Formula  Symmetry  System  Method  Remark  Result
corundum (Al2O3)  -  H in an interstitial position neighboring Zr on the Al site, in its lowest form at each charge  HSE06  the pair may not be bound; not checked against measurements  transition level above the valence band top at a hydrostatic volume change of -1.5% (+2/0) 4.216 eV; transition level above the valence band top at a hydrostatic volume change of +1.5% (+2/0) 4.302 eV; transition level above the valence band top at -2% biaxial strain in the (001) plane (+2/0) 4.329 eV; transition level above the valence band top at +2% biaxial strain in the (001) plane (+2/0) 3.991 eV; transition level above the valence band top at -1% strain under uniaxial stress along [100] in the most favourable orientation (+2/0) 4.292 eV; transition level above the valence band top at +1% strain under uniaxial stress along [100] in the most favourable orientation (+2/0) 4.222 eV
monoclinic HfO2  P21/c  Sr on Hf's site next to a vacancy of O, in its lowest form at each charge  HSE06  the supercell may bias an open shell's anisotropy; not checked against measurements  transition level above the valence band top at a hydrostatic volume change of -1.5% (-1/-2) 4.983 eV; transition level above the valence band top at a hydrostatic volume change of +1.5% (-1/-2) 4.905 eV; transition level above the valence band top at -2% biaxial strain in the (001) plane (-1/-2) 5.111 eV; transition level above the valence band top at +2% biaxial strain in the (001) plane (-1/-2) 4.813 eV; transition level above the valence band top at -1% strain under uniaxial stress along [100] (-1/-2) 4.985 eV; transition level above the valence band top at +1% strain under uniaxial stress along [100] (-1/-2) 4.889 eV